DFT results

Formula	Space group	System	Method	Remark	Result
PuBr3-type DyCl3	-	-	r²SCAN+rVV10	-	lattice contribution to the thermal conductivity at room temperature, maximized over direction (Boltzmann equation, r2SCAN functional) 5.32 W/(m K)
NaLa2RuO6	P21/c	-	r2SCAN	-	TDDFT absorption depth at 30.4 nm 18.4 nm; TDDFT absorption depth at 58.4 nm 8.6 nm; TDDFT reflectance at 30.4 nm 1.64 %; TDDFT reflectance at 58.4 nm 6.5 %
cristobalite-type BAsO4	-	-	G0W0 with the Bethe-Salpeter equation (from r²SCAN)	estimated for the indirect exciton, with the direct one at 7.26 eV	theoretical optical gap E_opt from G_0W_0 plus the Bethe-Salpeter equation 6.81 eV
In6S7	P21/m	-	HSE06, with r²SCAN's spin-orbit correction	-	theoretical bandgap of the photodiode absorber 0.69 eV
ordered AgIn0.5Ga0.5Se2	No. 82	-	strained cells' stresses (r²SCAN)	-	P-wave modulus (AMSET input) 74 GPa
Gd4Mo4O11	Pbam	-	r²SCAN+U	-	largest atom-resolved magnetic moment 6.86 μ_B; μ_0M_s 0.00 T
BeGeAs2	No. 122	-	HSE06	-	Nv*K* for holes (HSE06) 1.3; HSE06 hole effective mass along the lightest direction 0.34 m_0; HSE06 hole effective mass along the heaviest direction 0.37 m_0; min[E_VB1(k) − E_VB2(k)] for the top two valence bands near the VBM (HSE06) 0.03 eV; assured hole complexity factor calculated with the HSE06 hybrid functional 1.3; assured HSE06 hole DOS effective mass 0.41 m_0
Ba2SrTi2O7	No. 42	temperature: 300	Boltzmann equation in r²SCAN	-	lattice thermal conductivity (κxx + κyy + κzz)/3 at room temperature in r2SCAN 3.98 W/(m K); smallest principal value of the lattice thermal conductivity tensor at room temperature from the Boltzmann transport equation with r²SCAN 2.26 W/(m K); r2SCAN Boltzmann-transport lattice thermal conductivity anisotropy (highest/lowest direction) at room temperature 2.19; average relative linewidth ⟨Γ/ω⟩ at room temperature from the r2SCAN phonon Boltzmann equation 3.74 %; Wigner coherence term as a fraction of the total lattice thermal conductivity at room temperature (r2SCAN, Boltzmann transport) 14.16 %